We ran r2SCAN+SOC on Cu4Pt3 (R3) and found that its mean density of states in a window of roughly ±0.4 eV centred on E_F is 0.622 states/eV per atom.

We ran mBEEF on CuAl2-type Ta2Ni (I4/mcm) and found that its mean density of states in a window of roughly ±0.4 eV centred on E_F is 0.870 states/eV per atom.

When Fe substituting for Cr in CrRu2Sn (R-3m) (1 in 8) is calculated with r2SCAN meta-GGA (remark: doubtful: the average over energy may be far from the value at the Fermi level itself, and can even change the other way), the mean density of states in a window of roughly ±0.4 eV centred on E_F is 0.281 states/eV per atom.

When Eu substituting for Sr in Sr2CaAg2 (P4/mbm) (1 in 12) is calculated with r2SCAN meta-GGA, the mean density of states in a window of roughly ±0.4 eV centred on E_F is 0.735 states/eV per atom, the spin polarisation near the Fermi level is 14.87 %, the net spin magnetisation per cell is 7.623 Bohr magnetons and the highest spin magnetic moment among all atomic sites is 7.025 Bohr magnetons.